At the DFT (r2SCAN) level, F on O's site next to Ga on Zr's site in monoclinic ZrO2 in P21/c (charge 0, on the O site with 3 Zr at 2.05 to 2.16 Å) (remark: such values missed their lab check) shows an initial-state ΔE<sub>B</sub>(O 1s) w.r.t. perfect crystal (one atom at r = 3.3 Å from defect center, higher-valued of 2 site types at this r) of 0.07 eV, an O 1s initial-state CLS (binding-energy scale, perfect-crystal reference) of one atom at a distance of 3.6 Å from the defect centre of -0.03 eV, a mean O 1s BE shift vs. defect-free bulk in the initial-state approximation (2 atoms 3.7 Å from the defect centre, lower-valued of 2 groups at this distance) of 0.04 eV, an initial-state ΔE<sub>B</sub>(O 1s) w.r.t. perfect crystal (one atom at r = 3.7 Å from defect center, higher-valued of 2 site types at this r) of 0.08 eV, an O 1s initial-state CLS (binding-energy scale, perfect-crystal reference) of one atom at a distance of 4.9 Å from the defect centre of 0.12 eV and an O 1s initial-state CLS (binding-energy scale, perfect-crystal reference) of one atom at a distance of 5.0 Å from the defect centre of 0.11 eV.
According to DFT (r2SCAN), the In-Li pair (In<sub>Ga</sub>–Li<sub>Ga</sub>) in monoclinic gallia (charge state -2, at the Ga site coordinated by 6 O at 1.94–2.07 Å) (remark: such values missed their lab check) has an O 1s initial-state CLS (binding-energy scale, perfect-crystal reference) of one atom at a distance of 3.2 Å from the defect centre of -1.63 eV, an O 1s initial-state CLS (binding-energy scale, perfect-crystal reference) of one atom at a distance of 3.3 Å from the defect centre of -1.69 eV and a ΔE<sub>B</sub>(O 1s) relative to the perfect crystal (initial state, mean of 2 atoms 3.4 Å from the defect centre) of -0.77 eV.
According to DFT (r2SCAN), the Lu-Nb pair (Lu<sub>Hf</sub>–Nb<sub>Hf</sub>) in monoclinic hafnium dioxide (charge state 0) (remark: such values missed their lab check) has an initial-state ΔE<sub>B</sub>(O 1s) w.r.t. perfect crystal (one atom at r = 2.9 Å from defect center, higher-valued of 2 site types at this r) of 0.09 eV, an O 1s initial-state CLS (binding-energy scale, perfect-crystal reference) of one atom at a distance of 3.0 Å from the defect centre of 0.31 eV, an O 1s initial-state CLS (binding-energy scale, perfect-crystal reference) of one atom at a distance of 3.3 Å from the defect centre of -0.26 eV, an O 1s initial-state CLS (binding-energy scale, perfect-crystal reference) of one atom at a distance of 3.7 Å from the defect centre of 0.23 eV, an O 1s initial-state CLS (binding-energy scale, perfect-crystal reference) of one atom at a distance of 3.8 Å from the defect centre of -0.22 eV and an O 1s initial-state CLS (binding-energy scale, perfect-crystal reference) of one atom at a distance of 4.0 Å from the defect centre of 0.33 eV.
At the DFT (r2SCAN) level, the vacancy-vacancy pair (V<sub>O</sub>–V<sub>O</sub>) in zircon (ZrSiO<sub>4</sub>) (charge state -2) (remark: such values missed their lab check) shows an O 1s initial-state CLS (binding-energy scale, perfect-crystal reference) of one atom at a distance of 3.3 Å from the defect centre of -1.18 eV, an O 1s E<sub>B</sub>(defective) − E<sub>B</sub>(pristine), initial state only, single atom, 3rd highest value of 3 kinds of site at 3.5 Å from the defect centre of -0.84 eV, an oxygen 1s initial-state chemical shift in binding energy, referenced to the perfect lattice, for the atom with the 2nd highest value among 3 distinct kinds lying 3.5 Å from the centre of the defect of -0.46 eV, an initial-state O 1s BE shift vs. pristine bulk (one atom at 3.5 Å from the defect center, highest-valued of 3 distinct environments there) of -0.29 eV, an O 1s initial-state CLS (binding-energy scale, perfect-crystal reference) of one atom at a distance of 3.7 Å from the defect centre of -0.77 eV and an O 1s initial-state CLS (binding-energy scale, perfect-crystal reference) of one atom at a distance of 4.1 Å from the defect centre of -1.23 eV.
According to DFT (r2SCAN), the F-Si pair (F<sub>O</sub>–Si<sub>Ge</sub>) in α-quartz germanium oxide in P3<sub>1</sub>21, #152 (charge state +1) (remark: such values missed their lab check) has an O 1s initial-state CLS (binding-energy scale, perfect-crystal reference) of one atom at a distance of 3.5 Å from the defect centre of 0.19 eV, a Ge 2p initial-state CLS (binding-energy scale, perfect-crystal reference) of one atom at a distance of 3.5 Å from the defect centre of 0.55 eV, an O 1s initial-state CLS (binding-energy scale, perfect-crystal reference) of one atom at a distance of 3.8 Å from the defect centre of 0.37 eV, a Ge 2p initial-state CLS (binding-energy scale, perfect-crystal reference) of one atom at a distance of 3.8 Å from the defect centre of 0.69 eV, a Ge 2p initial-state CLS (binding-energy scale, perfect-crystal reference) of one atom at a distance of 3.9 Å from the defect centre of 0.37 eV and an O 1s initial-state CLS (binding-energy scale, perfect-crystal reference) of one atom at a distance of 4.2 Å from the defect centre of 2.41 eV.
At the DFT (r2SCAN) level, the Ti-vacancy pair (Ti<sub>Hf</sub>–V<sub>O</sub>) in hafnon (hafnium orthosilicate) (charge state 0) (remark: such values missed their lab check) shows an O 1s initial-state CLS (binding-energy scale, perfect-crystal reference) of one atom at a distance of 3.4 Å from the defect centre of 0.05 eV, a ΔE<sub>B</sub>(O 1s) relative to the perfect crystal (initial state, mean of 2 atoms 3.8 Å from the defect centre) of 0.15 eV and an O 1s initial-state CLS (binding-energy scale, perfect-crystal reference) of one atom at a distance of 4.8 Å from the defect centre of 0.15 eV.
According to DFT (r2SCAN), the Al-Ge pair (Al<sub>Y</sub>–Ge<sub>Y</sub>) in cubic yttrium(III) oxide in Ia-3, #206 (charge state -1, Y site with 6 O neighbours at 2.25–2.33 Å and Y site with 6 O neighbours at 2.28 Å) (remark: such values missed their lab check) has an O 1s initial-state CLS (binding-energy scale, perfect-crystal reference) of one atom at a distance of 3.5 Å from the defect centre of -0.80 eV, an O 1s initial-state CLS (binding-energy scale, perfect-crystal reference) of one atom at a distance of 3.7 Å from the defect centre of -0.09 eV, an O 1s initial-state CLS (binding-energy scale, perfect-crystal reference) of one atom at a distance of 3.8 Å from the defect centre of 0.17 eV, an O 1s initial-state CLS (binding-energy scale, perfect-crystal reference) of one atom at a distance of 4.4 Å from the defect centre of -0.92 eV, an O 1s initial-state CLS (binding-energy scale, perfect-crystal reference) of one atom at a distance of 5.0 Å from the defect centre of -0.50 eV and an O 1s initial-state CLS (binding-energy scale, perfect-crystal reference) of one atom at a distance of 5.4 Å from the defect centre of -0.43 eV.
At the DFT (r2SCAN) level, the Y-O pair (Y<sub>La</sub>–O<sub>i</sub>) in hexagonal lanthanum(III) oxide in P-3m1, #164 (charge state +2, at the O site coordinated by 4 La at 2.37–2.45 Å) (remark: such values missed their lab check) shows a ΔE<sub>B</sub>(O 1s) relative to the perfect crystal (initial state, mean of 2 atoms 1.4 Å from the defect centre) of 2.69 eV, an O 1s initial-state CLS (binding-energy scale, perfect-crystal reference) of one atom at a distance of 2.7 Å from the defect centre of 0.31 eV, a ΔE<sub>B</sub>(O 1s) relative to the perfect crystal (initial state, mean of 2 atoms 2.8 Å from the defect centre) of 2.88 eV, a ΔE<sub>B</sub>(O 1s) relative to the perfect crystal (initial state, mean of 2 atoms 3.2 Å from the defect centre) of 0.23 eV, an initial-state O 1s BE shift vs. pristine bulk (one atom at 3.5 Å from the defect center, lower-valued of 2 distinct environments there) of 0.31 eV and an initial-state ΔE<sub>B</sub>(O 1s) w.r.t. perfect crystal (one atom at r = 3.5 Å from defect center, higher-valued of 2 site types at this r) of 0.38 eV.
According to DFT (r2SCAN), the Al-Sr pair (Al<sub>Hf</sub>–Sr<sub>Hf</sub>) in ordered Hf<sub>0.5</sub>Zr<sub>0.5</sub>O<sub>2</sub> in Pc, #7 (-3 charge state, polar o-phase, Hf and Zr ordered on alternate (001) planes) (remark: such values missed their lab check) has an O 1s initial-state CLS (binding-energy scale, perfect-crystal reference) of one atom at a distance of 3.4 Å from the defect centre of -0.81 eV, an initial-state O 1s BE shift vs. pristine bulk (one atom at 3.6 Å from the defect center, lower-valued of 2 distinct environments there) of -1.19 eV, an initial-state ΔE<sub>B</sub>(O 1s) w.r.t. perfect crystal (one atom at r = 3.6 Å from defect center, higher-valued of 2 site types at this r) of -0.41 eV, an O 1s initial-state CLS (binding-energy scale, perfect-crystal reference) of one atom at a distance of 3.8 Å from the defect centre of -0.31 eV, an O 1s initial-state CLS (binding-energy scale, perfect-crystal reference) of one atom at a distance of 4.0 Å from the defect centre of -0.73 eV and an initial-state O 1s BE shift vs. pristine bulk (one atom at 4.1 Å from the defect center, lower-valued of 2 distinct environments there) of -0.83 eV.